ordered Zr0.5Ti0.5S1.5Se0.5 in P3m1, #156
functional: LDA
electronic DOS in a window of about ±0.4 eV centered on the Fermi energy: 0.295 states/eV per atom